HSE06 gives a neutral La vacancy defect (v_La) in LaNiO₃ (#74) (40-atom cell, from the pure elements) (remark: doubtful: it includes the strain energy of another functional's geometry) a ΔEf of 12.88 eV. SCAN+rVV10 gives a neutral N vacancy defect (v_N) (site 7 of 8) in In₆GaAlN₈ (#6) (32-atom cell, from the pure elements) (remark: doubtful: it includes the strain energy of another functional's geometry) a ΔEf of 3.32 eV. PBEsol gives a neutral Bi-on-vanadium antisite defect (Bi_V) in α-PbBiVO₅ (32-atom cell, from the pure elements) (remark: doubtful: this method may have relaxed the cell to another structure than the given one) a ΔEf of 7.27 eV. HSE06 gives a neutral Na vacancy (site 1 of 2) in C14 Laves phase Na2Ba (P63/mmc) (36-atom cell, Ba-rich) (remark: doubtful: it includes the strain energy of another functional's geometry) a ΔEf of 0.56 eV. LDA predicts that a neutral Al vacancy in Ca2RhAl3 (R-3m) (24-atom cell, from the pure elements) (remark: doubtful: it includes the strain energy of another functional's geometry) has a ΔEf of 1.89 eV. MACE-MPA-0 (machine-learned potential) predicts that a neutral La vacancy defect (v_La) in LaTi₂Ir₂ (#139) (25-atom cell, from the pure elements) has a ΔEf of 3.25 eV. LDA gives a neutral Y-on-Al antisite defect (Y_Al) in YPd₂Al (#194) (32-atom cell, from the pure elements) (remark: doubtful: it includes the strain energy of another functional's geometry) a ΔEf of 0.53 eV. HSE06 predicts that a neutral Zr-on-Hf antisite defect (Zr_Hf) in HfZr₃N₂ (#164) (36-atom cell, from the pure elements) (remark: doubtful: it includes the strain energy of another functional's geometry) has a ΔEf of 0.00 eV. PBEsol predicts that a neutral Ga vacancy (site 3 of 4) in Ga6P2As3Sb (Pmm2) (24-atom cell, from the pure elements) (remark: doubtful) has a ΔEf of 3.26 eV. r2SCAN+D3(BJ)-ATM+SOC predicts that a neutral S-on-Se antisite defect (S_Se) (site 2 of 5) in W₃Mo₂S₅Se₅ (#8) (30-atom cell, from the pure elements) (remark: doubtful: it includes the strain energy of another functional's geometry) has a ΔEf of -0.45 eV. r2SCAN predicts that neutral interstitial Li (Liᵢ) in CeC₃O₆H₃ (#160) (26-atom cell, from the pure elements) (remark: doubtful: it includes the strain energy of another functional's geometry) has a ΔEf of -0.53 eV. HSE06 gives a neutral Ga vacancy (5-fold site) in Ca2Ir4Ga3Sn (P-4m2) (30-atom cell, from the pure elements) (remark: doubtful: it includes the strain energy of another functional's geometry) a ΔEf of 3.58 eV. SevenNet-0 (machine-learned potential) predicts that a neutral Se vacancy defect (v_Se) (site 4 of 4) in CsCr₅Se₈ (#12) (28-atom cell, from the pure elements) has a ΔEf of 1.91 eV. r2SCAN predicts that a neutral Se interstitial in Y4GeBiSe2 (P2/m) (32-atom cell, from the pure elements) has a ΔEf of 0.66 eV. r2SCAN predicts that a neutral Cl vacancy defect (v_Cl) in Cs₂SnCl₆ (#164) (27-atom cell, from the pure elements) has a ΔEf of 2.38 eV. HSE06 predicts that a neutral La-on-Y antisite in La3YGa4 (P4/mmm) (32-atom cell, from the pure elements) (remark: doubtful: it includes the strain energy of another functional's geometry) has a ΔEf of 0.11 eV. r2SCAN+rVV10 predicts that a neutral Zr-on-Sb antisite defect (Zr_Sb) (9-fold site) in Zr₂GaSb₃ (#115) (24-atom cell, from the pure elements) (remark: doubtful: it includes the strain energy of another functional's geometry) has a ΔEf of 2.64 eV. HSE06 gives a neutral Te interstitial in MgCd3Se2Te2 (P3m1) (48-atom cell, from the pure elements) (remark: doubtful: it includes the strain energy of another functional's geometry) a ΔEf of 1.35 eV. PET-OMat-S (machine-learned potential) predicts that a neutral Al-on-Ga antisite defect (Al_Ga) in GaAlBN₃ (#36) (24-atom cell, from the pure elements) has a ΔEf of -1.95 eV. PET-MAD-S 1.6 (machine-learned potential) gives a neutral Ti vacancy defect (v_Ti) (next to 6 N) in Ti₃CN₂ (#129) (48-atom cell, from the pure elements) a ΔEf of 3.69 eV. r2SCAN predicts that neutral interstitial Pb (Pbᵢ) in PbPoMnO₆ (#149) (27-atom cell, from the pure elements) has a ΔEf of -0.40 eV. HSE06 gives a neutral Ga-on-Cr antisite in CrGaAl2 (I4/mmm) (32-atom cell, from the pure elements) (remark: doubtful: it includes the strain energy of another functional's geometry) a ΔEf of 1.78 eV. N12 predicts that a neutral P vacancy defect (v_P) (site 6 of 7) in InGa₂Al₄P₇ (#44) (28-atom cell, from the pure elements) (remark: doubtful: it includes the strain energy of another functional's geometry) has a ΔEf of 3.43 eV. HSE06 gives a neutral H interstitial in La2Ir4Sn3Ge (P-4m2) (30-atom cell, from the pure elements) (remark: doubtful: it includes the strain energy of another functional's geometry) a ΔEf of -0.21 eV.